Simulation summary

r2SCAN+rVV10 predicts that a surface O atom (bonded to H and 2 Ru; 0.5 Å above the adsorbate-free surface's top heavy atom) beside the adsorbed product of the step H2S → SH* + H* (H2S dissociates at a bond to H) on Ru(0001) slab with an ordered (2×2) overlayer of O adatoms in threefold hcp positions (¼ monolayer) (coverage 0.99 per nm²) (remark: the product may have lower forms) has an O-H bond distance of 0.97 angstrom, a shortest O–Ru bond length of 2.13 angstrom and an O-Ru bond length (max) of 2.15 angstrom.

r2SCAN+rVV10 predicts that single Na atom on freestanding monolayer h-BN with a tetravacancy (one N and its three nearest neighbours missing) (where it lands, in a periodic sheet of 68 atoms) has an ε_HOMO relative to E_vac on the atom's side of -5.78 eV and an E_LUMO vs. vacuum level on the side with the atom of -5.16 eV.

PBEsol on HSE06 geometries gives N on the O site complexed with a vacant O site in sapphire (Al₂O₃) (charge 0, spin 1/2, about C1 symmetry, nucleus: Al with 5 O at 1.84 to 1.94 Å, 3.39 Å from the atom with the most spin) (remark: the isotropic part lacks core polarization) an isotropic hyperfine parameter a for ²⁷Al of 193 MHz and a ²⁷Al dipolar hyperfine coupling b (A_∥ = a_iso + 2b) of 13.7 MHz.

r2SCAN gives P on the O site in baddeleyite-type HfO₂ (on the O site with 3 Hf neighbours at a mean 2.08 Å, net spin 1 μB at charge 0 and 0 μB at charge -1) (remark: one charge is never the lowest (negative U); such values missed their lab check) a Franck–Condon shift d_FC in charge state 0, from the geometry of charge state -1 of 0.88 eV, a Huang-Rhys parameter for charge state 0, from the relaxed geometry of charge state -1 of 22, an effective vibrational energy ħΩ of the charge 0 state along the 0/-1 configuration coordinate of 33 meV, a Franck–Condon shift d_FC in charge state -1, from the geometry of charge state 0 of 0.91 eV, a Huang-Rhys parameter for charge state -1, from the relaxed geometry of charge state 0 of 21 and an effective vibrational energy ħΩ of the charge -1 state along the 0/-1 configuration coordinate of 35 meV.

RPBE//r2SCAN+rVV10 gives the ligand transfer F* + Al(CH3)3 → CH3* + AlF(CH3)2, which hands CH3 to a top Zr atom (originally bonded to 6 F) on (100) crystal plane of beta-phase ZrF₄, as a surface (1.54 nm² cell) (remark: not checked against measurements) a pre-reaction adsorption energy, negative for a bound state of -0.07 eV, an energy of reaction between the separated reactants and the separated products of 0.45 eV, an energy of reaction from the isolated reactants to the adsorbed products, without desorption of -0.22 eV and a desorption energy of the product molecule of 0.67 eV.

r2SCAN predicts that Li on the Ga site complexed with H in an interstitial position in hexagonal GaN (charge -1, C3v symmetry, local vibrational mode: the 5th highest of 6, 2-fold degenerate, in a phonon gap) (remark: its lab check passed, but had no case like this) has a harmonic frequency of 407 1/cm and a harmonic frequency with the defect's H replaced by D of 399 1/cm.

HSE06 predicts that B19 WIr (space group Pmma) (r2SCAN structure, axes b < a < c) has a product of bulk resistivity and electron mean free path for current along a, with constant mean free path of 7.13 ×10⁻¹⁶ Ω m², a ρλ along the b axis at constant λ of 6.95 ×10⁻¹⁶ Ω m², a product of bulk resistivity and electron mean free path for current along c, with constant mean free path of 9.85 ×10⁻¹⁶ Ω m² and a ρλ product (constant mean free path, from the direction-averaged conductivity) of 7.78 ×10⁻¹⁶ Ω m².

r2SCAN+rVV10 predicts that the etch step *ReO3 + *F → ReO3F(g) (the Re is an adatom, and takes F from the terrace) on Re(0001) with a terrace F coverage of 1.0 nm⁻² (1.05 nm² cell) has an atomic charge of the reacting F atom at the transition state from Bader analysis of -0.68 e.

detailed balance with unit sticking on r2SCAN+rVV10//rev-vdW-DF2 gives tmeda adsorbed on Co/Si-terminated CoSi(100) (tmeda: tetramethylethylenediamine) (remark: the same calculation in rev-vdW-DF2 missed its lab check on binding energies; the slab's lower magnetic state isn't used) a log10(k_des/s⁻¹) at 200 °C of -3.5, a log10(k_des/s⁻¹) at 300 °C of 0.5 and a log10(k_des/s⁻¹) at 400 °C of 3.3.

r2SCAN predicts that an O atom (bonded to 3 In; 3.28 Å from the defect) at an O vacancy (charge 0; the missing O was bonded to 2 In and 1 Zn; nearest metals In at 1.7 Å, In at 1.9 Å, Zn at 2.1 Å, In at 3.4 Å and In at 3.5 Å) in amorphous 10:1:1 indium-gallium-zinc oxide (remark: not checked against measurements; a learned potential made the glass; it may ionize in a larger cell; with the core hole its sign may differ) has an O 1s binding energy shift without final-state effects, relative to the O average in the defect-free film of -0.06 eV and an initial-state ΔBE(O 1s) vs. the same atom without the defect of -0.07 eV.

HSE06 on r2SCAN geometries predicts that a Ga atom (neighbours O at 1.82, 1.89, 1.90 and 1.92 Å; nearest metal Zn at 3.03 Å; 4.65 Å from the defect) at an O vacancy (charge +1; the missing O was bonded to 2 Ga and 1 Zn; nearest metals Ga at 1.6 Å, Zn at 2.6 Å, Ga at 2.7 Å, Ga at 2.9 Å and Ga at 3.1 Å) in amorphous 1:2:1 indium-gallium-zinc oxide (remark: a learned potential made the glass; this form is never the stable one in HSE06) has a s-projected atomic spin population (PAW sphere) of 0.005 electrons, a p-electron spin moment of the atom within its PAW sphere of 0.004 electrons and a spin-up minus spin-down d occupation in the atom's PAW sphere of 0.002 electrons.

rev-vdW-DF2 gives the decomposition of adsorbed SiH₃OC(CH₃)(CHC(CH₃)(O)) to adsorbed acetylacetonate and adsorbed SiH₃ on the silicon-terminated (011) surface of IrSi (indexed with b < a < c) (acac: acetylacetonate) (remark: this method missed its lab check; a lower, chelated state may have been missed; the path may rise further; it probably has a faster way to split; only an estimate, as no saddle converged; further bonds break past the saddle) a forward barrier E_a,fwd, referenced to the adsorbed reactant of 1.06 eV.